Compound	Case	Theory	Remark	Shortest bond length Cl-Ru (to the surface) [Å]	Longest bond length Cl-Ru (to the surface) [Å]	Height above the adsorbate-free surface's top heavy atom [Å]
clean (0001) surface of ruthenium	Cl atom (bonded to 3 Ru of the surface; one of 3 alike) of reacted GeCl4 (split into ClGe (on Ru) and 3 × Cl (on Ru)), surface coverage 0.99 nm⁻²	r2SCAN+rVV10	other products may be lower	2.46	2.50	1.9